{"formula": "layered Ruddlesden-Popper perovskite Ca2TiO4", "case": "(001)-oriented film under +2% biaxial strain, space group P42/ncm, axes of the ideal Ruddlesden-Popper cell with a ≤ b", "xc": "DFT-LDA", "remark": "not checked against measurements", "cell parameter a [Å]": 3.848, "lattice parameter b [Å]": 3.848, "c-axis length [Å]": 11.322, "volume per formula unit [Å³]": 83.83, "average cation–anion–cation bond angle between linked octahedra [degrees]": 169.2}
{"formula": "hexafluorobutadiene adsorbed on a free monolayer of h-BN", "case": "intact molecule, surface coverage 0.74 nm^-2", "xc": "rev-vdW-DF2//r²SCAN+rVV10", "remark": "not checked against measurements", "electronic adsorption energy ΔE_ads, exothermic negative [eV]": -0.38}
{"formula": "an isolated pair of neutral Ne and Mn atoms", "case": "lowest electronic state found, spin-unrestricted", "xc": "scalar-relativistic r²SCAN", "difference between the numbers of majority- and minority-spin electrons at 0.4 Å": 1, "difference between the numbers of majority- and minority-spin electrons at 0.45 Å": 3, "difference between the numbers of majority- and minority-spin electrons at 0.5 Å": 3, "difference between the numbers of majority- and minority-spin electrons at 0.6 Å": 3, "difference between the numbers of majority- and minority-spin electrons at 0.7 Å": 3, "difference between the numbers of majority- and minority-spin electrons at 0.8 Å": 3}
{"formula": "Hf0.5Zr0.5O2 (polar orthorhombic Pca2₁) doped with Pb on 6.25% of the cation sublattice and charge-balanced by vacancies on 3.12% of O sites", "case": "stress-free, one Hf15Zr15Pb2O62 SQS, monodomain, 1 = long axis, 3 = polarization direction with fluorite as the nonpolar reference", "xc": "r²SCAN+rVV10", "remark": "not checked against measurements", "e33 [C/m²]": -1.36, "e31 [C/m²]": -1.61, "e32 [C/m²]": -1.79, "e15 [C/m²]": -0.23, "e24 [C/m²]": 0.61}